Calculated properties

| Crystal | Case | Theory | Remark | C 1s binding energy (referenced to the vacuum level of the adsorbate-free surface, calibrated to one measured line) [eV] |
|---|---|---|---|---|
| dehydrated amorphous SiO2 surface exposing strained silicon atoms and bearing 1.4 free OH groups per square nanometer | C atom (bonded to 3 H and Si; one of 3 alike) of intact adsorbed SiHMe3, at a coverage of 0.69/nm² | HSE06 ΔSCF on r2SCAN+rVV10 geometries | its lab check passed, but had no case like this; one small patch, and a learned potential made the glass; the surface is metastable, as it has a lower form; at best metastable, as a reacted form is lower | 290.52 |